Simulation summary

amorphous indium gallium zinc oxide with an atomic ratio of In:Ga:Zn = 3:1:2, In atom (neighbours O at 2.06, 2.13, 2.19, 2.22 and 2.22 Å; nearest metal Ga at 3.04 Å; 1.96 Å from the defect) at an O vacancy (charge +2; the missing O was bonded to 2 In, 1 Ga and 1 Zn; nearest metals In at 2.0 Å, Ga at 2.1 Å, In at 2.6 Å, Zn at 2.8 Å and Zn at 3.2 Å) by DFT (r2SCAN) (remark: such values missed their lab check, which had only other elements; a learned potential made the glass; includes a lasting rearrangement of the glass) => ¹¹⁵In quadrupole coupling C_Q (eQV_zz/h) -81 MHz, quadrupole asymmetry parameter η 0.71
amorphous In-Ga oxide (In:Ga = 1:2), In atom (bonded to 5 O at 2.08 to 2.19 Å), defect-free, quenched sample 3 by r2SCAN with semicore states (remark: such values missed their lab check, which had only other elements; a learned potential made the glass) => ¹¹⁵In quadrupole coupling C_Q (eQV_zz/h) 232 MHz